Calculated properties

CuGeP2 [I-42d, no. 122], +1% biaxial strain parallel to (001) by HSE -> lowest zone-center optical phonon frequency (negative if imaginary) 99.22 cm-1
ordered LaTa0.5Nb1.5Ir2 [C222, no. 21] by MACE-MPA-0 (machine-learned potential) -> volume 21 Å³/atom
ordered AgSn0.5Ge0.5Br3 [R3, no. 146], uniaxial strain ε = -3% along [0001] by HSE -> lowest zone-center optical phonon frequency (negative if imaginary) 24.12 cm-1
Be2Zn3Se4Te [R3m, no. 160], -3% biaxial strain parallel to (11-20) by SevenNet-0+D3(BJ) (machine-learned potential) -> ΔE vs. the undeformed cell 12.83 meV atom⁻¹, average in-plane stress (σxx + σyy)/2 (tensile > 0) -3.170 GPa
GaAl2BAs4 [P3m1, no. 156] by GGA-PBEsol -> compression modulus 79 GPa
PbGeTe4 [I422, no. 97], +0.5% biaxial strain parallel to (001) by LDA+SOC -> N(E) within ~0.2 eV of EF 0.213 states/eV per atom
Zn2SnS2Se [P3m1, no. 156] by DFT-LDA -> lowest zone-center optical phonon frequency (negative if imaginary) 10.35 cm-1
GaSiCN [P3m1, no. 156] by PET-OMAD-S (machine-learned potential) -> elastic constant C44 110.7 GPa, polycrystalline Poisson's ratio ν (Hill average) 0.224, empirically estimated Vickers hardness 20.34 GPa, vL (polycrystal) 8.906 km/s, vt (polycrystal) 5.313 km/s, elastic Debye temperature θD 792.7 K
TaWMo2N4 [Pmm2, no. 25] by AM05 (remark: doubtful: it includes the strain energy of another functional's geometry) -> heat of formation -0.6 eV/atom
VFe3 [Pm-3m, no. 221] by SevenNet-0 (machine-learned potential) -> volume 11 Å³/atom
MgCdZn4Se6 [Pmm2] by GGA-PBEsol (remark: doubtful) -> direction-averaged optical dielectric constant 6.995, Tr(κL)/3 at 300 K 7.070 W m⁻¹ K⁻¹, Tr(κL)/3 at 300 K with zero isotopic mass variance 7.289 W m⁻¹ K⁻¹, long-wavelength refractive index n∞ averaged over polarisation directions 2.645
HfSnO4 [Cmmm, no. 65], at 9 GPa by SCAN -> theoretical minimum vertical band gap 3.259 eV
Tb2B [R-3m, no. 166] by r²SCAN -> volume 25 Å³/atom
PbGe2Br6 [C2/m, no. 12] by EV93 (remark: doubtful) -> direction-averaged hole mass mh (harmonic mean) 1.213 mₑ
RbPdO6Br [P312], on the lattice of CsPdO6Br by DFT-LDA -> lowest zone-center optical phonon frequency (negative if imaginary) 54.68 cm-1, direction-averaged optical dielectric constant 4.848, long-wavelength refractive index n∞ averaged over polarisation directions 2.202
LiAgPb2I6 [R3, no. 146] by GGA-PBEsol -> low-frequency dielectric constant 18
HgPbS2 [P-4m2, no. 115] by DFT-LDA -> highest Gamma-point phonon wavenumber of the calculated cell 288.1 cm-1
Ba3NbSn2O9 [P-3m1, no. 164] by vdW-DF-cx -> N(E) within ~0.4 eV of EF 0.251 states/eV per atom
B1 YSe by r²SCAN -> N(E) within ~0.4 eV of EF 0.487 states/eV per atom, highest Gamma-point phonon wavenumber of the calculated cell 206.4 cm-1
AuTlBr4 [C2/m] by HSE -> theoretical minimum vertical band gap 1.663 eV
PdSnF6 [R-3, no. 148] by mBEEF -> heat of formation -2.1 eV/atom
RaSrBr4 [R-3m] by HSE -> theoretical Eg 5.2 eV
LiCaTeI [R3m] by PBEsol+D3(BJ) (remark: doubtful) -> direction-averaged hole mass mh (harmonic mean) 1.931 mₑ
Lu2Ge2O7 [C2/m, no. 12], in the unit cell of Lu2Si2O7 by r²SCAN -> lowest zone-center optical phonon frequency (negative if imaginary) -70.02 cm-1, direction-averaged optical dielectric constant 3.369, long-wavelength refractive index n∞ averaged over polarisation directions 1.835
Pt2MgGa [P4/mmm, no. 123], in the unit cell of Pt2AgGa by GGA-PBEsol -> N(E) within ~0.2 eV of EF 0.245 states/eV per atom
Ni8B3C [P422, no. 89] by GGA-PBEsol -> volume 8 Å³/atom
La3YO [Pm-3m] by DFT-LDA -> heat of formation -1.3 eV/atom
In2SnS [I-42d] by SOGGA -> volume 30 Å³/atom
In4GaAsSb4 [R3m] by PET-MAD-S 1.6 (machine-learned potential) -> lowest zone-center optical phonon frequency (negative if imaginary) 27.68 cm-1
YZrAg2 [Amm2, no. 38] by GGA-PBEsol -> compression modulus 84 GPa
Eu4Sb2O [I4/mmm] by GGA-PBEsol -> theoretical Eg 0.0 eV
LiTiPtTl [F-43m, no. 216] by LMBJ -> theoretical minimum vertical band gap 1.377 eV